Ir(111) (clean surface), surface Ir atom (bonded to 9 Ir, and to N of the adsorbate; 0.2 Å above the adsorbate-free surface's top heavy atom) beside intact adsorbed SiMe3(NMe2), surface concentration Γ = 0.98 nm⁻²
functional: r2SCAN ΔSCF on r2SCAN+rVV10 geometries
remark: its lab check passed, but had no case like this
core-level Ir 4f7/2 binding energy (from the Fermi level, calibrated to one measured line): 60.55 eV
core-level Ir 4f7/2 binding-energy shift (relative to the substrate's own line): -0.26 eV
initial-state part of the Ir 4f7/2 shift (relative to the substrate's own line): -0.31 eV
final-state (screening) part of the Ir 4f7/2 shift (relative to the substrate's own line): 0.05 eV

gaseous GeHCl2, name: dichlorogermyl radical
functional: ωB97X-D3(BJ)
zero-point energy: 0.270 eV

amorphous Al<sub>2</sub>O<sub>3</sub> with 7.2×10¹⁴ OH/cm², reaction AlMe3 → AlMe2* + Me* (AlMe3 = trimethylaluminium) at a full inhibitor layer of bis(dimethylamino)dimethylsilane (bound by SiMe2(NMe2)2 + H* → SiC4H12N* + C2H7N; 1.8 per nm²), supercell area of 1.11 nm²
functional: optB88-vdW//r2SCAN+rVV10
remark: not checked against measurements; from a constrained structure, not a true saddle; one patch of a glass that a learned potential made; the slab has a lower form; the true top may be higher
transition-state energy (relative to the separated reactants): -0.31 eV
activation barrier (from the adsorbed state): 1.39 eV
shift of the transition-state energy by the inhibitor (inhibited less uninhibited surface, each at its best site): 0.87 eV

single W adatom on W(110) with 25% of the surface-layer atoms replaced by Mn
functional: transition-state theory on r2SCAN+rVV10 with PBEsol's prefactor
remark: not checked against measurements; the added element's arrangement is assumed
rate per path of hopping in the easiest direction (25 °C): 0.00021 s⁻¹
rate per path of hopping in the easiest direction (100 °C): 0.34 s⁻¹
rate per path of hopping in the easiest direction (250 °C): 1600 s⁻¹
rate per path of hopping in the easiest direction (400 °C): 170000 s⁻¹

aqueous reaction between Si(CH<sub>3</sub>)<sub>3</sub>(OSi(OH)<sub>3</sub>) and H<sub>2</sub>O<sub>2</sub> yielding Si(CH<sub>3</sub>)<sub>3</sub>(OOH) plus Si(OH)<sub>4</sub>, purely implicit solvation in pure water, undissociated molecules at 1 M
functional: PBE0-D3(BJ)/SMD//B3LYP-D4
remark: checked against only a few measurements
Gibbs energy of reaction at 25 °C: 19.9 kJ/mol

cyclo[CH<sub>2</sub>CH<sub>2</sub>CH<sub>2</sub>CHCH](a) → cyclo[CH<sub>2</sub>CH<sub>2</sub>CHCHCH](a) + H(a) step on a Mo<sub>5</sub>Si<sub>3</sub>(110) slab with Si termination
functional: rev-vdW-DF2
C-H distance in the transition state (breaking bond): 1.54 Å
magnitude of the transition state's imaginary frequency (rigid slab): 915 cm-1
net Bader charge on the adsorbate in the transition state: -1.47 e
zero-point correction to the forward barrier: -0.16 eV

otherwise H-covered Si(110), gain peak (mostly the Si-H stretch of SiH bonded to Si) in the infrared difference spectrum (after less before, reacting groups only, field normal to the surface, 20 cm-1 line width) of the step SiH2Cl* → SiH* + HCl(g) (at two bonded surface atoms (Si-SiH2Cl and Si-H)), 1.3 nm² cell
functional: r2SCAN+rVV10
remark: the product may have lower forms
harmonic wavenumber: 2021 cm-1

gas-phase reaction NbBr2 → NbBr + Br
functional: CCSD(T)//PBE0-D3(BJ)
remark: not checked against measurements
bond dissociation enthalpy at 298 K: 436.6 kJ/mol

Ti substituted at the Ta position in non-crystalline Cu<sub>50</sub>Ta<sub>50</sub>, averaged over sites
functional: RPBE on r2SCAN geometries
remark: the same calculation in r2SCAN missed its lab check; a learned potential made the glass; only 2 sites gave a value; sites were chosen for an easy hop of the host's atom
activation energy of the vacancy hop relative to Ta's own (barrier difference less binding): -0.32 eV

methylated amorphous SiO<sub>2</sub> with 2.8 Si-CH<sub>3</sub>/nm² and 1.4 OH/nm² (model of SiOCH), reaction O-H* + SiH2I2 → O-SiH2I* + HI, lateral cell area 1.45 nm², under 10 Pa of gas
functional: transition-state theory on rev-vdW-DF2//r2SCAN+rVV10
remark: this method missed its lab check on sticking probabilities; one patch of a glass that a learned potential made; the slab may have a lower form
Arrhenius activation energy of the reaction from the adsorbed state (250 °C): 0.88 eV
log10 of the rate constant of the reaction from the adsorbed state in s⁻¹ (250 °C): 2.7
log10 of the reverse rate constant in s⁻¹ (250 °C): 0.8
log10 of the reaction probability per collision (250 °C): -10.0

the transition state of the gas-phase reaction RuO4 + HOSiH2OSiH2OH → RuO3(OSiH2OSiH2OH)(OH), singlet path; path: proton relay through the neighboring OH; second reactant: a molecular model of a pair of neighbouring silanols; surface modeled: silica
functional: ωB97X-D3(BJ)
magnitude of the imaginary frequency: 757 cm-1
total Hirshfeld charge on the first reactant's atoms: 0.12 e

cristobalite-like GeSe2 (I-42d), P on Se's site
functional: r2SCAN+rVV10 with HSE06 band edges
remark: such peaks were too low in GaN; this method missed its lab check on levels
emission peak if radiative (electron capture at charge 0): 0.96 eV

non-crystalline In-Ga oxide of metal composition In:Ga = 3:1, In atom (bonded to 5 O; 3.51 Å from the defect) at interstitial H (charge +1; as a hydroxyl; nearest metals In at 2.6 Å, In at 2.7 Å, In at 2.8 Å, Ga at 2.9 Å and In at 3.5 Å)
functional: HSE06 on r2SCAN geometries
remark: such values missed their lab check, which had only other elements; a learned potential made the glass
quadrupole coupling C_Q of ¹¹⁵In: -249 MHz

bare Ru(0001) slab, trimethylaluminium adsorbed on a full inhibitor layer of (dimethylamino)trimethylsilane (bound by SiMe3(NMe2) → SiC5H14N* + ½ H2; 1.9 per nm²), less one molecule per cell,, supercell area of 1.57 nm²
functional: optB88-vdW//r2SCAN+rVV10
remark: not checked against measurements
molecular adsorption energy (negative if bound): -1.63 eV

O<sub>2</sub>_i molecule in a-In-Ga-Zn-O at an In:Ga:Zn atomic ratio of 4:2:3, Fermi level at the bottom of the conduction band, with O<sub>2</sub> gas as the reference state
functional: HISS
remark: a learned potential made the glass; not checked against measurements, and a related check on crystals missed; without dispersion
standard deviation over sites beside voids of the formation energy (charge -1): 0.50 eV
standard deviation over sites beside voids of the formation energy (charge -2): 0.73 eV
standard deviation over sites beside voids of the formation energy (charge 0): 0.39 eV

NbF<sub>2</sub>Cl → NbFCl + F (gas phase)
functional: PBE0-D3(BJ)//ωB97X-D3(BJ)
remark: not checked against measurements
bond dissociation energy at 0 K: 5.77 eV

HCl on Mo(321)
functional: r2SCAN+rVV10//rev-vdW-DF2
remark: the same calculation in rev-vdW-DF2 missed its lab check on binding energies; some starts fell apart, so it may be short-lived
harmonic free energy of adsorption at 10 Pa (200 °C): 0.49 eV
harmonic free energy of adsorption at 10 Pa (300 °C): 0.70 eV
harmonic free energy of adsorption at 10 Pa (400 °C): 0.90 eV

H at the coincidence interface of Cu(111) with Ta-terminated rock-salt TaN(111), one solute atom per 0.72 nm², matched at 13:9 surface cells, rotated by 13.9°, TaN strained by -2.3% and -2.3%
functional: r2SCAN
remark: not checked against measurements; an idealized interface, with no sites tried inside the TaN; the partner has distorted
segregation energy from an interstitial site in bulk Cu (negative if bound) (most stable site): -0.63 eV

unsupported (-101) nanosheet comprising 8 cationic layers of m-Hf<sub>0.5</sub>Zr<sub>0.5</sub>O<sub>2</sub> (P21/c), alternating Hf and Zr planes, 3 O replaced by NH per 35 Å² cell on each surface
functional: r2SCAN+rVV10
remark: not checked against measurements
mean bond length of N bound to 4 cations (inside the film): 2.13 Å
mean Bader charge of N bound to 4 cations (inside the film): -1.68 e

tetragonal ordered Ge<sub>0.25</sub>Si<sub>0.75</sub> (P-4m2), interstitial Ag atom (Ag<sub>i</sub>), chemically ordered alloy
functional: DD-RSH-CAM
remark: a lower state may be missing; this method missed its lab check
highest stable charge: 1 e
lowest stable charge: 0.00 e

the reaction CH3CH* + O* → CH3C* + OH* on Cu(111)
functional: rev-vdW-DF2
remark: this method missed its lab check
activation barrier from the separately adsorbed reactants: 0.91 eV

cubic Pt (Fm-3m), atomic hydrogen adsorbed on the (111) surface, step adsorption of H on unreconstructed Pt(557), A steps ({100} microfacets), 13.6 Å wide terraces, 1 H per 8.3 Å of step, binding to 2 Pt in the edge row
functional: PBEsol
remark: not checked against measurements
energy relative to its best terrace site: -0.19 eV

Si–Si bond cleavage by aqueous HF<sub>2</sub>⁻ at the (111)-like SiH-Si corner site of the H-terminated Si10 cage cluster, 3 extra explicit H2O, [etchant] = 1 M, associative pathway
functional: LC-ωPBE-D3(BJ)/SMD//B3LYP-D4
remark: this method missed its lab check; a lower path may exist
Gibbs energy barrier at 25 °C (largest rise from the reactants or any minimum reached first): 138.2 kJ/mol
log10 of the Eyring rate per bond in s⁻¹ (25 °C, 1 mol/L of etchant): -11.4

cleavage of SiCl<sub>2</sub>SiCl<sub>3</sub>* into SiCl<sub>3</sub>* and SiCl<sub>2</sub>* on IrSi(011) terminated by Si (axis convention b < a < c)
functional: rev-vdW-DF2
remark: the barrier may be too low, as DFT didn't follow the whole path
Si-Si distance in the transition state (breaking bond): 3.53 Å
magnitude of the transition state's imaginary frequency (rigid slab): 3 cm-1
net Bader charge on the adsorbate in the transition state: -0.15 e
zero-point correction to the forward barrier: -0.03 eV

aqueous cleavage of the Si-Si bond of Si(SiH3)(NH2)(OH)-SiH3 (a cluster model of silicon with nitrogen) by OH⁻, 3 extra explicit H2O, [etchant] = 1 M, associative pathway
functional: ωB97M-V/C-PCM//B3LYP-D4
remark: this method missed its lab check
Gibbs energy of the reactant complex relative to the separated reactants (25 °C): -6.5 kJ/mol
Gibbs energy of the first transition state relative to the separated reactants (Si-O forms, 25 °C): 37.9 kJ/mol
Gibbs energy of the first intermediate relative to the separated reactants (adduct, 25 °C): 6.4 kJ/mol
Gibbs energy of the second transition state relative to the separated reactants (Si-Si breaks, 25 °C): 7.3 kJ/mol
Gibbs energy of the second intermediate relative to the separated reactants (with the bond broken and a new group on the center, 25 °C): -24.4 kJ/mol
Gibbs energy of the third transition state relative to the separated reactants (H transfer, 25 °C): -14.6 kJ/mol

the gas-phase reaction TeMeEt → TeMe + Et
functional: CCSD(T)//PBE0-D3(BJ)
remark: spin-orbit coupling is treated only roughly
bond dissociation enthalpy at 298 K: 215.0 kJ/mol

single Ru adatom on monolayer MoS2 under 3% of biaxial tension
functional: HSE06//r2SCAN+rVV10
remark: the same calculation in r2SCAN+rVV10 missed its lab check on barriers; the program warned about an electronic state
hopping diffusion barrier in the easiest direction: 0.773 eV

alpha-Si<sub>3</sub>N<sub>4</sub>, interstitial B atom (B<sub>i</sub>)
functional: r2SCAN with HSE06 band edges
remark: a lower state may be missing; an unsure finite-size correction; the host's gap may be too narrow
transition level above valence band (+3/+2): 1.55 eV
transition level below conduction band (+3/+2): 4.58 eV

gas-phase dissociative electron attachment e⁻ + SiMe2(SiH3) → SiMe2⁻ + SiH3
functional: r2SCAN-D4//ωB97X-D3(BJ)
remark: not checked against measurements
thermochemical threshold energy at 0 K: 1.80 eV

a-Si<sub>2</sub>N<sub>2</sub>O (1.7 NH<sub>2</sub> nm⁻², 3.4 OH nm⁻², 3.4 NH nm⁻²), etch step (*NH)(*O)SiF2 + HF(g) + H2O(g) → (*O)SiF3···*NH2 + H2O(g) (HF adding across the Si-N back bond, with H2O as the proton's relay; once the site has reacted with 1 HF), Si–F = 1.58/1.60 Å, Si–O = 1.62 Å and Si–N = 1.68 Å at the reacting Si before the step, 1.18 nm² supercell
functional: transition-state theory on r2SCAN+rVV10
remark: this method missed its lab check on barriers; a lower path may exist; its edge-sharing tetrahedra may be unusually reactive; one patch of a glass that a learned potential made; one site of one small amorphous model; the surface is metastable, as it has a lower form
log10 of the rate constant of crossing the barrier in s⁻¹ (from the adsorbed state, 25 °C): -8.8
log10 of the rate constant of crossing the barrier in s⁻¹ (from the adsorbed state, 250 °C): 0.0
log10 of the rate constant of crossing the barrier in s⁻¹ (from the adsorbed state, 600 °C): 4.6

(111) face of TiN with a full O adlayer, one-third H-capped, occupying the positions of the missing next N layer, reacted NF3 (split into F2N (on Ti) and F (on Ti)), surface concentration Γ = 1.08 nm⁻²
functional: r2SCAN on r2SCAN+rVV10 geometries
remark: an idealized termination; other products may be lower
work function with the adsorbate: 4.70 eV

4H-SiC (P6<sub>3</sub>mc), Au-on-Si substitution (Au<sub>Si</sub>), Si(h) site, total magnetization 1 μ_B (q = -2) and 0 μ_B (q = -3)
functional: HISS
remark: such values missed their lab check
vertical emission energy if radiative (electron capture at charge -2): 0.41 eV
vertical photoionization energy (electron release from charge -3): 0.98 eV
vertical emission energy if radiative (hole capture at charge -3): 2.71 eV
vertical photoionization energy (hole release from charge -2): 3.27 eV